Computed values

derived from the RPA on formation and cohesion (on r2SCAN's orbitals) predicts that delafossite AlCuO2 (space group R-3m) has a ΔEf per O atom (RPA) of -4.75 eV.